AlCsS2 [C2/c] by DD-r2SCANH with spin-orbit coupling -> calculated band gap 5.88 eV
SbOF [P212121] by HSE -> calculated band gap 4.83 eV